Calculated properties

According to HSE06 hybrid DFT, substitutional arsenic on the aluminum site in sapphire (Al₂O₃) (charge -3, spin 1/2, about C1 symmetry, nucleus: Al with 6 O at 1.83 to 1.98 Å, 4.56 Å from the atom with the most spin) (remark: this charge is never the stable one; the isotropic part lacks core polarization) has an isotropic ²⁷Al hyperfine coupling a of 23.2 MHz and an axial ²⁷Al hyperfine coupling b (A∥ = a + 2b) of 1.30 MHz.
At the r²SCAN on HSE06 geometries level, substitutional arsenic on the aluminum site in wurtzite AlN in P6₃mc (charge +1, spin 1/2, about Cs symmetry, nucleus: Al with 4 N at 1.87 to 1.89 Å, 1.88 Å from the atom with the most spin, mean of 2 alike) (remark: this charge is never the stable one; the isotropic part lacks core polarization) shows an isotropic ²⁷Al hyperfine coupling a of -6.43 MHz and an axial ²⁷Al hyperfine coupling b (A∥ = a + 2b) of 0.81 MHz.